Ba3InSi (C2/m) | DFT-r2SCAN | worst-axis resistivity scaling figure of merit ρ0 × λ: 246 ×10⁻¹⁶ Ω m² | transport spin polarization: 4 %
Mn3O4F2 (P-1) | r²SCAN+U | minimum manganese–oxygen bond distance d_min: 1.87 Å | minimum manganese–fluorine bond distance d_min: 1.92 Å
CsLiCaCl₄ (P2₁/m) | r²SCAN+rVV10 | m*h,b: 0.90 m0 | hole mass 2° off the a-axis: 14 m0
Ca(NH₃)₂Br₂ (C2/m) | r²SCAN+rVV10 | minimum nitrogen–hydrogen bond distance d_min: 1.02 Å | minimum calcium–nitrogen bond distance d_min: 2.46 Å | minimum hydrogen–bromine bond distance d_min: 2.59 Å
LaYMgZn (P4mm) | DFT-r2SCAN (remark: metallic, and in good metals electrons carry most of the heat) | bulk-to-shear modulus ratio: 1.95 | longitudinal sound velocity: 3.91 km s⁻¹ | transverse acoustic velocity: 2.16 km s⁻¹ | average sound velocity: 2.41 km s⁻¹ | Debye characteristic temperature: 239 K | glass limit of κ_lat: 0.51 W/m·K
Ag₅BiSe₄ (Immm) | DFT-HSE06 | theoretical bandgap energy: 0.63 eV
Hg₃BeS₄ (I-42m) | DFT-r2SCAN | electron effective mass m*: 0.12 m0
MnIr4Al3 (Pmmm) | DFT-r2SCAN | DOS(EF): 0.22 per eV per atom